crystal	symmetry	method	V/N [Å³ per atom]
YTiPt2	Fm-3m	PBE	18.8